{"formula": "IrPdTe3(110) surface", "sg": "Cmc2_1", "case": "8.0 Å thick", "xc": "PBEsol+DMFT", "computed band gap [eV]": 0.0}
{"formula": "CrNb3", "sg": "Fm-3m", "case": "neutral vacant chromium site, 32-atom host supercell", "xc": "r²SCAN", "mean outward shift of the defect site's first shell of neighbours [Å]": -0.025, "largest shift of a host atom [Å]": 0.038}
{"formula": "NbMoS4", "case": "Al substituting for Mo in a sheet, under +4% of biaxial strain in its plane, 16.7% Al", "xc": "GFN1-xTB (tight binding)", "density of states within about 0.4 eV of the Fermi level [states/eV per atom]": 0.837}
{"formula": "TaWMo4RuIr", "sg": "Pmm2", "xc": "HSE06", "density of states within about 0.4 eV of the Fermi level [states/eV per atom]": 0.747, "highest zone-centre vibration of the computed cell [cm⁻¹]": 276.9, "energy of mixing from W2Mo4RuIr and Ta2Mo4RuIr in the Pmmm structure [meV/atom]": -6.844}
{"formula": "Nb2Ru3Y", "sg": "P4/mmm", "case": "neutral niobium self-interstitial, relative to the pure elements, supercell of 24 atoms", "xc": "r2SCAN+D3(BJ)", "defect formation energy [eV]": 5.8}
{"formula": "zinc-blende beryllium sulphide", "sg": "F-43m", "case": "carbon replacing beryllium, 1 out of 27", "xc": "r²SCAN", "computed widest gap near the Fermi level [eV]": 1.359, "computed gap between filled and empty levels [eV]": 1.359, "measured": "undoped BeS (F-43m): band gap 5.5 eV"}
{"formula": "C2TaZr(010) surface", "sg": "Pmmn", "case": "9.1 Å thick", "xc": "BLYP", "density of states within about 0.2 eV of the Fermi level [states/eV per atom]": 0.208}
{"formula": "SrCa2Pt", "sg": "Pnma", "case": "neutral Sr vacancy, 32-atom cell", "xc": "r²SCAN", "largest shift of a host atom [Å]": 0.371}